1. ordered Mg0.4Zn0.6S0.2Se0.8 (space group Imm2), (010) facet, film thickness 8.1 Å: GAM (remark: doubtful: it includes the strain energy of another functional's geometry) surface energy 0.37 J/m2
2. RhAs2 (rhodium diarsenide) (space group P21/c), (001) facet, film thickness 11.2 Å: MACE-MPA-0 (machine-learned potential) surface energy 0.95 J/m2
3. RbClF (space group I4/mmm), (100) facet, film thickness 7.9 Å: vdW-DF-cx surface energy 0.49 J/m2
4. AgMgSr (space group P4/nmm), (100) facet, film thickness 11.3 Å: r²SCAN+SOC (remark: doubtful: it includes the strain energy of another functional's geometry) surface energy 0.65 J/m2